DFT results

Compound & Symmetry & Case & Theory & Remark & Result \\
\hline
TiSn$_2$PtS$_8$ & P-3m1, trigonal & - & HSE06+D3(BJ) & - & calculated widest gap near the Fermi level 1.131 eV; calculated gap between filled and empty levels 1.131 eV \\
SnGe & P6$_3$mc, hexagonal & - & r2SCAN & - & volume 29 Å³/atom \\
ScFeCo$_2$Sb$_2$ & Pmn2$_1$, orthorhombic & - & r2SCAN & - & net moment 0.5 μB/atom \\
UCu2P2 & P-3m1 & (11-20) surface, 5.8 Å film & LDA & - & density of states within about 0.2 eV of the Fermi level 1.328 states/eV per atom; spin polarisation near the Fermi level 94.47 %; largest spin moment on one atom 1.980 μB \\
AgSb3 & R-3m & (11-20) surface, 12.6 Å film & r²SCAN+D3(BJ) & doubtful: the cell's symmetry or starting geometry may have kept it from a lower structure & density of states within about 0.2 eV of the Fermi level 0.574 states/eV per atom \\
AgSbS$_2$ & Pnma, orthorhombic & (100) face, 15.4 Å thick film & PBEsol & - & electron affinity 4.7 eV \\
Cd$_4$HgTe$_5$ & I-4m2, tetragonal & (100) face, 9.2 Å thick film & rev-vdW-DF2 & - & ionization energy 5.2 eV \\
Ta4Mo3WN4 & I4mm & - & r2SCAN & - & density of states within about 0.4 eV of the Fermi level 0.226 states/eV per atom; energy of mixing from TaMoN and TaWN in the P4/nmm structure -0.824 meV/atom \\